Simulation summary

According to r²SCAN, AlAu2Pd8 (#12) has a r2SCAN plasma frequency of 4.23 eV, a 300 K resistivity of 8-nm-wide square nanowires calculated with the r²SCAN functional of 28.1 μΩ cm, an electrical resistivity due to phonon scattering at 77 K, calculated with Ziman's formula and the r2SCAN functional of 2.47 μΩ cm, a r2SCAN Drude scattering time τ at room temperature of 19.9 fs, a relative temperature coefficient of the electron-phonon resistivity, d(ln ρ)/dT, at room temperature of 0.353 % per K and a ratio of the largest to the smallest principal resistivity calculated with r2SCAN of 1.76.

According to r²SCAN, ZnZr3O (#63) has a r2SCAN plasma frequency of 3.47 eV, a 300 K resistivity of 8-nm-wide square nanowires calculated with the r²SCAN functional of 34.0 μΩ cm, an electrical resistivity due to phonon scattering at 77 K, calculated with Ziman's formula and the r2SCAN functional of 8.40 μΩ cm, a r2SCAN Drude scattering time τ at room temperature of 7.3 fs, a relative temperature coefficient of the electron-phonon resistivity, d(ln ρ)/dT, at room temperature of 0.367 % per K and a ratio of the largest to the smallest principal resistivity calculated with r2SCAN of 5.59.

At the the bands' velocities (r²SCAN, with PBEsol's spin-orbit correction) level, Hf5BSb3 (#193) shows a r2SCAN plasma frequency of 2.10 eV.

According to r²SCAN, Th4SiAs3 (#13) has a r2SCAN plasma frequency of 4.00 eV, a 300 K resistivity of 8-nm-wide square nanowires calculated with the r²SCAN functional of 43.8 μΩ cm, an electron-phonon resistivity at 77 K in the Ziman approximation of 3.89 μΩ cm, a r2SCAN Drude scattering time τ at room temperature of 13.8 fs, a phonon-limited (1/ρ)(dρ/dT) at room temperature from r2SCAN of 0.357 % per K and a ratio of the largest to the smallest principal resistivity calculated with r2SCAN of 1.32.

According to the bands' velocities (r²SCAN, with PBEsol's spin-orbit correction), IrLaSi3 (#107) has a r2SCAN plasma frequency of 3.88 eV.

At the the bands' velocities (r²SCAN, with PBEsol's spin-orbit correction) level, HfY3As4 (#65) shows a r2SCAN plasma frequency of 3.98 eV.

At the the bands' velocities (r²SCAN, with PBEsol's spin-orbit correction) level, YHf4N5 (I4/m) shows a r2SCAN plasma frequency of 7.44 eV.

At the r²SCAN level, Al3FeSi2 (#60) shows a r2SCAN plasma frequency of 2.73 eV, a 300 K resistivity of 8-nm-wide square nanowires calculated with the r²SCAN functional of 53.8 μΩ cm, an electron-phonon resistivity at 77 K in the Ziman approximation of 7.20 μΩ cm, a r2SCAN Drude scattering time τ at room temperature of 8.8 fs, a phonon-limited (1/ρ)(dρ/dT) at room temperature from r2SCAN of 0.403 % per K and a ratio of the largest to the smallest principal resistivity calculated with r2SCAN of 2.89.

According to r²SCAN, Zr2CuSi4 (Cmcm) has a r2SCAN plasma frequency of 3.41 eV, a 300 K resistivity of 8-nm-wide square nanowires calculated with the r²SCAN functional of 40.2 μΩ cm, an electrical resistivity due to phonon scattering at 77 K, calculated with Ziman's formula and the r2SCAN functional of 2.28 μΩ cm, a r2SCAN Drude scattering time τ at room temperature of 15.9 fs, a phonon-limited (1/ρ)(dρ/dT) at room temperature from r2SCAN of 0.407 % per K and a ratio of the largest to the smallest principal resistivity calculated with r2SCAN of 3.61.

According to the bands' velocities (r²SCAN, with PBEsol's spin-orbit correction), TaNb2C2 (C2/c) (spin-orbit: if heavy) has a r2SCAN plasma frequency of 4.17 eV.

According to r²SCAN, ThSb2 (#129) has a r2SCAN plasma frequency of 4.46 eV, a 300 K resistivity of 8-nm-wide square nanowires calculated with the r²SCAN functional of 42.4 μΩ cm, an electrical resistivity due to phonon scattering at 77 K, calculated with Ziman's formula and the r2SCAN functional of 4.54 μΩ cm, a r2SCAN Drude scattering time τ at room temperature of 10.8 fs, a phonon-limited (1/ρ)(dρ/dT) at room temperature from r2SCAN of 0.346 % per K and a ratio of the resistivity along the least conductive direction to that along the most conductive of 2.39.

According to the bands' velocities (r²SCAN, with PBEsol's spin-orbit correction), Hf3AlN2 (#194) has a r2SCAN plasma frequency of 2.76 eV.